Simulation summary

Task: estimate the HSE06 result for a P substitutional on Si (site 2 of 3) in a sheet of ordered Ge0.4Si0.6C (1 in 12) (remark: doubtful).
Answer: workfunction 4.34 eV

Q: What does HSE06 give for the (110) face of Fe5Pt2PdNi2 (No. 47) (8.5 Å film)?
A: The workfunction is 4.63 eV.

Q: What does r2SCAN+D3(BJ)-ATM give for the (110) face of WRuGe2 (No. 225) (4.3 Å film)?
A: The workfunction is 4.75 eV.

Q: What does r²SCAN give for the (10-11) surface of Y2Hf2Ir3 (R-3m) (3.9 Å film)?
A: The workfunction is 2.77 eV.

Task: estimate the SCAN+rVV10 result for the (100) surface of BaBi5 (Immm) (10.1 Å film).
Answer: workfunction 3.71 eV

Task: estimate the rMS-RPBEl result for a (10-10)-oriented slab of La3CoAl3Si2 (about 12 Å thick (on the ordered crystal's own axes), with Y for the outermost La).
Answer: workfunction 3.08 eV

Q: What does GAM give for the (100) face of ZrNbGa (No. 129) (9.6 Å film)?
A: The workfunction is 3.53 eV.

Q: What does WC give for the (11-20) face of Sr2NiCu3Si2 (No. 156) (8.1 Å film)?
A: The workfunction is 2.87 eV.

Q: What does r2SCAN+SOC give for the (10-10) face of IrPd2Te6 (No. 162) (6.2 Å film)?
A: The workfunction is 4.97 eV.

Task: estimate the HSE06 result for the (001) surface of RhBi2 (P21/c) (6.2 Å film).
Answer: workfunction 3.86 eV

Q: What does LDA give for the (010) face of PtPdSi2 (No. 26) (6.0 Å film)?
A: The workfunction is 5.04 eV.

Task: estimate the vdW-DF2 result for the (11-20) face of SrGa5 (No. 191) (6.8 Å film).
Answer: workfunction 3.73 eV